{"compound": "Al6 Au1 Ba1", "space_group": "P4/mmm, No. 123", "method": "SOGGA", "formation energy [eV per atom]": -0.28}